Computed values

formula, case, theory, remark, "Sn 3d5/2 core-level binding energy (CLBE, from the surface's pre-adsorption vacuum level, aligned to one measured peak) [eV]"
(101)-oriented α-cristobalite SiO₂ with surface concentrations of 2.4 × 10¹⁴ OSi(CH3)3/cm² and 2.4 × 10¹⁴ OH/cm², "Sn atom (in a molecule with no bond to the surface; bonded to 4 N) of intact adsorbed Sn(NMe2)4, coverage 0.61 per nm²", HSE06 ΔSCF on r2SCAN+rVV10 geometries, "its lab check passed, but had no case like this; one of several forms of this termination; its calibration, in a metal, may not carry over; at best metastable, as a reacted form is lower", 491.31